Simulation summary

r2SCAN run on amorphous In-Ga-Zn oxide (In:Ga:Zn = 1:1:2), O atom (bonded to 2 In and 1 Zn; 3.42 Å from the defect) at an O vacancy holding one H (charge +1; as H on metal; the missing O was bonded to 2 In and 2 Zn; nearest metals Zn at 1.7 Å, In at 2.2 Å, In at 2.5 Å, Zn at 2.7 Å and Ga at 3.2 Å) (remark: such values missed their lab check; a learned potential made the glass) finished: quadrupole coupling C_Q of ¹⁷O = 3.64 MHz, field-gradient asymmetry η = 0.10
PBEsol run on β-Si3N4(0001) covered with NH2 (6.0 nm⁻²) and NH (6.0 nm⁻²), band of the rock of CH3 bonded to Si (the lower in wavenumber of 2 such; one mode per cell) at the reacting site after the step N-H* + SiMe3(NMe2) → N-SiMe2(NMe2)* + CH4, 1.5 nm² cell (remark: not checked against measurements; the product may have lower forms; rough, from few k-points) finished: infrared intensity (per cell, summed over both in-plane directions) = 0.8 km/mol
PBE0-D3(BJ)/SMD//B3LYP-D4 run on wet-etch step in which H3PO4 in water breaks the Ge-O bond of Ge(OH)3-OSiH3 (cluster model of the oxide formed on SiGe), 2 further explicit waters, etchant at 1 mol/L, an alternative to the lowest path found, associative path (remark: this method missed its lab check) finished: Gibbs energy barrier at 25 °C (largest rise from the reactants or any minimum reached first) = 43.3 kJ/mol
ωB97M-V//r2SCAN+rVV10 run on bare anatase TiO2(101), reaction Ti(OiPr)4 → Ti(OiPr)3* + OiPr* (dissociative adsorption), 1.16 nm² cell (remark: r2SCAN+rVV10 missed its lab check on barriers; a higher saddle may lie on the way; crowded by its periodic images; the saddle covers only a later part of the step; the saddle covers only part of the step) finished: reverse barrier = 0.21 eV